Computed values

Within r2SCAN on HSE06 geometries, a Cd atom occupying a Ti lattice site in tetragonal strontium titanate (charge -1, spin 1/2, about C1 symmetry, nucleus: O with 2 Ti at 2.02 to 2.09 Å, 1 O at 2.24 Å and 2 Sr at 2.64 to 2.80 Å, with the most spin) (remark: this charge is never the stable one; some of the distortion may be the host's own; in a test radical the isotropic part was over 25% off the all-electron value) is found to have an a_iso(¹⁷O) of -75.5 MHz and a ¹⁷O anisotropic HFCC A_aniso (A∥ = A_iso + 2A_aniso) of -71.1 MHz.

Within r2SCAN on HSE06 geometries, a Cl atom occupying an O lattice site paired with a Sc atom occupying a Zr lattice site in baddeleyite (zirconia) (charge +1, spin 1/2, on the O site with 3 Zr at a mean 2.09 Å, about C1 symmetry, nucleus: Zr with 7 O at 2.04 to 2.27 Å, 2.18 Å from the atom with the most spin) (remark: this charge is never the stable one; the isotropic part lacks core polarization; in a test radical the isotropic part was over 25% off the all-electron value) is found to have a Zr-91 spin-dipolar hyperfine constant A_dip (A∥ = A_iso + 2A_dip) of 0.54 MHz.

Within HSE06 (relaxed in HSE06), interstitial fluorine in amorphous gallium zinc oxide (Ga:Zn = 1:2) (remark: a learned potential made the glass; not checked against measurements; a lower hop is often missed; one hop doesn't show how mobile it is) is found to have a σ_site of the lowest single-jump barrier for F migration, charge -1 of 0.37 eV.

Zn_3 on NH-terminated TiN(111), NH filling every site of the next N layer (lowest total energy among the structures sampled, no cluster-surface reaction) was studied in PBEsol (remark: the same calculation in r2SCAN+rVV10 missed its lab check; an idealized termination), where its energy per atom to break the cluster up completely into isolated adatoms on the surface equals 0.21 eV, its energy to remove one atom from the cluster as an isolated adatom equals 0.48 eV, its formation energy per atom relative to the bulk metal equals 1.24 eV and its average energy per atom needed to remove all atoms of the cluster from the surface to vacuum as free atoms equals 0.34 eV.

Within DD-PBE0 on HSE06 geometries, a Cr atom occupying a Ti lattice site in anatase titanium dioxide (charge +1, spin 1/2, about Cs symmetry, nucleus: O with 1 Cr at 1.78 Å and 2 Ti at 2.02 to 2.03 Å, 1.78 Å from the atom with the most spin) is found to have an a_iso(¹⁷O) of 3.49 MHz, a ¹⁷O anisotropic HFCC A_aniso (A∥ = A_iso + 2A_aniso) of -7.42 MHz, a ¹⁷O CQ of -2.05 MHz and a site spin magnetisation (Voronoi-cell integration) of -0.021 electrons.

An O atom (bonded to 2 In and 1 Ga; 3.59 Å from the defect) at an O vacancy with one H 2.3 Å away (charge -1; as H on metal; the missing O was bonded to 3 In; the metals nearest to the vacant site are In at 1.3 Å, In at 2.0 Å, In at 2.5 Å, In at 3.7 Å and In at 3.8 Å) in amorphous In-Ga oxide (In:Ga = 3:1) was studied in HSE06 on r2SCAN geometries (remark: such values missed their lab check; a learned potential made the glass; the structure isn't a minimum in HSE06; it may ionize in a larger cell; metals trap two of the electrons, and in HSE06 such forms are almost never as stable as charge +1), where its electric quadrupole coupling constant C_Q of the O-17 nucleus equals 6.30 MHz.

gaseous HNCO (name: isocyanic acid) was studied in binary-encounter-Bethe (BEB) theory on G0W0 levels//ωB97X-D3(BJ) (remark: this method missed its lab check), where its maximum total ionisation cross section by electron impact equals 5.02 Å².

Within r²SCAN, a Ge atom occupying a Si lattice site paired with a vacancy on the O sublattice in α-quartz silica in P3₂21, no. 154 (total magnetic moment 1 μB for q = -1 and 0 μB for q = -2) (remark: the same atoms are lower as another defect; such barriers missed their lab check, and real ones can be far lower) is found to have a classical electron capture barrier at charge -1 from the configuration coordinate diagram of 0.27 eV and a nonradiative electron capture barrier in the Marcus approximation, charge state -1 before capture of 0.26 eV.

HCOO on MeCp-covered Rh(111) (MeCp coverage 1.9 nm⁻²) (in-plane cell area 1.57 nm²) was studied in rev-vdW-DF2, where its shortest O-Rh distance (adsorbate O, surface Rh) equals 2.13 angstrom, its longest O–C bond in the adsorbed species equals 1.27 angstrom and its C-H bond length of the adsorbed species equals 1.11 angstrom.

interstitial fluorine in amorphous indium gallium zinc oxide (In:Ga:Zn = 1:3:2) (averaged over sites) was studied in HSE06 (relaxed in HSE06) + transition-state theory with r2SCAN prefactors (remark: a learned potential made the glass; not checked against measurements; a lower hop is often missed; one hop doesn't show how mobile it is), where its log10 ν for the lowest-barrier F move to another site, ν in s⁻¹, q = -1, at 100 °C equals -2.3, its log10 ν for the lowest-barrier F move to another site, ν in s⁻¹, q = -1, at 250 °C equals 2.1 and its log10 ν for the lowest-barrier F move to another site, ν in s⁻¹, q = -1, at 400 °C equals 4.5.

Within LC-ωPBE, a Si dangling bond (backed by two Si and one Ge, a model of the Pb1 centre) near the interface of SiO₂ on strained Si₀.₅Ge₀.₅(001), lattice-matched in-plane to Si (1.0 Å into the Si0.5Ge0.5 from interface 1, total charge 0, reaction: Si• + HF → Si-F + H) (remark: one path at one site in one model; the released atom ends up bonded, not free; not checked against measurements) is found to have an EIS relative to neutral DB + HF(g) of -0.08 eV and an energy change from the isolated neutral dangling bond and gaseous HF to the final state of 0.25 eV.

An O atom (bonded to 1 In, 1 Ga and 1 Zn; 2.66 Å from the defect) at an O vacancy (charge +2; the missing O was bonded to 2 In and 1 Zn; nearest metals In at 2.3 Å, Zn at 2.4 Å, In at 2.6 Å, Zn at 2.9 Å and In at 3.1 Å) in amorphous In-Ga-Zn oxide (In:Ga:Zn = 4:1:1) was studied in LAK on r2SCAN geometries (remark: such values missed their lab check; a learned potential made the glass), where its electric quadrupole coupling constant C_Q of the O-17 nucleus equals 4.77 MHz.

interstitial hydrogen in amorphous indium hafnium oxide (In:Hf = 5:1) (realization no. 3 of the 155-atom cell) was studied in HISS + transition-state theory with r2SCAN prefactors (remark: a learned potential made the glass; the activation energy is too high, to judge by measurements on In-Ga-Zn oxides), where its log10 of the defect diffusion coefficient in cm²/s for charge state +1 at 100 °C equals -18.0, its log10 of the defect diffusion coefficient in cm²/s for charge state +1 at 200 °C equals -14.5, its log10 of the defect diffusion coefficient in cm²/s for charge state +1 at 300 °C equals -12.2 and its log10 of the defect diffusion coefficient in cm²/s for charge state +1 at 400 °C equals -10.5.

V_O near the a-SiO₂/a-InGaZnO₄ interface, model 2 (3.2 Å from interface 1 on the amorphous InGaZnO₄ side) was studied in r²SCAN (remark: one site in one model; one charge is only metastable; the glass itself may hold the carrier; the defect moves or rebonds away from this site; a lower state of another sort isn't counted; an unsure charge correction; a lower structure may be missing; the same calculation in HSE06 missed its lab check), where its Fermi level above the amorphous InGaZnO₄ VBM at which charge states +2 and 0 have equal formation energy equals 1.98 eV.

an intermediate of the gas-phase reaction Ru(EtCp)(dmpd) + Si(NH2)4 → Ru(EtCp)(NH2) + Si(NH2)3(CH(C(CH2)(CH3))2) (singlet, with both the old and the new bonds; second reactant: a molecular model of an amino group; surface modeled: silicon nitride; dmpd: 2,4-dimethylpentadienyl) was studied in PW6B95-D3(BJ)//ωB97X-D3(BJ) (remark: not checked against measurements), where its relative enthalpy ΔH at 298 K (isolated reactants taken as zero) equals 106.6 kJ/mol.

the dissociation of adsorbed MoOF₄ into adsorbed MoOF₃ and F on Si-precovered Mo(110) (10.7 Si atoms per nm²) (in-plane cell area 1.12 nm²) was studied in harmonic transition-state theory on RPBE//rev-vdW-DF2 (remark: may be too fast, as any rise to the separated fragments isn't counted), where its decadic logarithm of the forward rate coefficient in s⁻¹ at 200 °C equals 10.4, its decadic logarithm of the forward rate coefficient in s⁻¹ at 300 °C equals 10.7, its decadic logarithm of the forward rate coefficient in s⁻¹ at 400 °C equals 10.9 and its log10 of the reaction probability per gas-surface collision at 300 °C equals -3.4.